Computed values

H_i near the SiO2/Si0.75Ge0.25(001) interface, Si0.75Ge0.25 strained to Si, 8.3 Å into the Si0.75Ge0.25 from interface 1, bonded to 1 Ge + 1 Si at charge +1, bonded to 1 Si at charge -1 by HSE06 (remark: one site in one model; shallow levels aren't counted) → stable charge with the Fermi level at the VBM of Si0.75Ge0.25 1 e, stable charge with the Fermi level at the CBM of Si0.75Ge0.25 -1 e
Ge vacancy near the interface of pseudomorphic Si0.75Ge0.25 on Si(001), 7.6 Å into the Si0.75Ge0.25 from interface 1, at a site bonded to 2 Ge + 2 Si by HSE06 (remark: one site in one model; shallow levels aren't counted; a nearby site is lower; a lower state of another sort isn't counted) → stable charge with the Fermi level at the VBM of Si0.75Ge0.25 0.00 e, stable charge with the Fermi level at the CBM of Si0.75Ge0.25 -2 e
Si vacancy with added 2 H near the interface of HfO2/SiO2 on Si0.75Ge0.25(001) strained to Si, 3.1 Å into the Si0.75Ge0.25 from interface 1, the upper (001) face of Si0.75Ge0.25 against SiO2 by TASK (remark: one site in one model; shallow levels aren't counted) → stable charge with the Fermi level at the VBM of Si0.75Ge0.25 0.00 e, stable charge with the Fermi level at the CBM of Si0.75Ge0.25 -1 e